Calculated properties

Formula & Symmetry & Theory & Magnetic anisotropy constant K [MJ/m³] & MCA energy [meV per magnetic atom] \\
\hline
intermetallic Ti2In5 & P4/mbm & r2SCAN with spin–orbit coupling & -0.073 & -0.035 \\
Ta4FeP & P4/mcc & r2SCAN with spin–orbit coupling & -2.98 & -1.7 \\
intermetallic TiMnPd4 & C2/m & r2SCAN with spin–orbit coupling & 0.033 & 0.019 \\
Sc2VInN (scandium vanadium indium nitride) & P4/mmm & r2SCAN with spin–orbit coupling & -0.16 & -0.084 \\
intermetallic La3Ni2Pt7 & R-3m & r2SCAN with spin–orbit coupling & -0.097 & -0.067 \\
spinel LiCrGeO4 & Imma & r2SCAN with spin–orbit coupling & 0.067 & 0.029 \\
SrCo3Ge2 (strontium cobalt germanide) & P63/mmc & r2SCAN with spin–orbit coupling & -0.81 & -0.17 \\
Ti4CrSb2 (titanium chromium antimonide) & I4/mcm & r2SCAN with spin–orbit coupling & 0.030 & 0.025 \\
TiV2Te6 (titanium vanadium telluride) & C2/m & r2SCAN with spin–orbit coupling & 0.54 & 0.40 \\
CoMnN2 (cobalt manganese nitride) & R3m & r2SCAN with spin–orbit coupling & -0.47 & -0.060 \\
NbV2Sb (niobium vanadium antimonide) & Ama2 & r2SCAN with spin–orbit coupling & 0.0002 & 0.0001 \\
ScFeGe (scandium iron germanide) & P-62m & r2SCAN with spin–orbit coupling & 0.074 & 0.023 \\
FeNi2 & Pnma & r2SCAN with spin–orbit coupling & 0.0083 & 0.0006 \\
intermetallic CoNi6Rh & P4/mmm & r2SCAN with spin–orbit coupling & -0.63 & -0.050 \\
MnFe2Ge3 & Cmmm & r2SCAN with spin–orbit coupling & 0.44 & 0.082 \\
Ba4Bi2N & I4/mmm & r2SCAN with spin–orbit coupling & 0.080 & 0.13 \\